Computed values

crystal  symmetry  case  method  remark  result
ZrSnH3  Cmcm  -  DFT (LDA)  -  computed energy gap 0.00 eV
(111)-oriented Ga3Ti surface  Pm-3m  film thickness 6.8 Å  DFT-PBEsol  -  DOS near E_F (about ±0.2 eV) 0.551 states/eV per atom
ordered Ga0.5Al0.5As  Cm  -  AM05  doubtful: it includes the strain energy of another functional's geometry  enthalpy of formation -0.38 eV per atom
Al3GaB2P6  Cm  -  PET-OMat-S (machine-learned potential)  -  enthalpy of formation -0.34 eV per atom
SnPtS4  P2/m  sheet, 2 layers  optB86b-vdW  -  computed smallest direct gap 1.379 eV
SnZrSr2O6  C2/m  -  DFT-PBEsol  doubtful  direction-averaged hole mass m_h (harmonic mean) 2.116 m0
Li4AuCuSb2  R3m  (11-20) surface, 6.8 Å film  DFT (LDA)  -  ionization energy 3.71 eV
Al5InAs6  P3m1  -  GFN1-xTB (tight binding)  -  cell volume per atom 22.4 Å³/atom